DFT results

compound  system  method  remark  result
a perfect crystal of fcc Cu  pulled normal to (513) at 0 K with the lateral lattice held and no shear, in its smallest cell, which allows no slip, tension positive  PBEsol  -  tensile stress at 18% strain 21.3 GPa; tensile stress at 21% strain 22.3 GPa; tensile stress at 24% strain 23.0 GPa; tensile stress at 27% strain 23.2 GPa; tensile stress at 30% strain 23.3 GPa; tensile stress at 30.75% strain 23.3 GPa
perfect fcc lattice of iridium  pulled normal to (331) at 0 K with the lateral lattice held and no shear, in its smallest cell, which allows no slip, tension positive  PBEsol  -  tensile stress at 18% strain 50.1 GPa; tensile stress at 18.75% strain 49.9 GPa; tensile stress at 19.5% strain 49.8 GPa; tensile stress at 21% strain 49.4 GPa; tensile stress at 24% strain 48.4 GPa; tensile stress at 27% strain 47.5 GPa
interstitial B at the Σ5 (310)[001] symmetric tilt grain boundary in CsCl-type NiAl  one B atom per 0.52 nm² of boundary, pulled along its normal at 0 K with the lateral lattice held, 112-site bicrystal 5.7 Å across at its narrowest with boundaries 13 Å apart, strain counted from the clean bicrystal's length, tension positive  r2SCAN  not fully relaxed  tensile stress at 18.75% strain 16.1 GPa; tensile stress at 19.5% strain 16.4 GPa; tensile stress at 21% strain 15.9 GPa
substitutional Bi at the Σ9 (221)[1-10] symmetric tilt grain boundary of fcc Al  one Bi atom per 0.48 nm² of boundary, pulled along its normal at 0 K with the lateral lattice held, 80-site bicrystal 5.6 Å across at its narrowest with boundaries 14 Å apart, strain counted from the clean bicrystal's length, tension positive  r2SCAN  not fully relaxed; a rearranged structure's, as it has already given way in part  tensile stress at 24.75% strain 4.1 GPa; tensile stress at 25.5% strain 4.1 GPa; tensile stress at 27% strain 4.6 GPa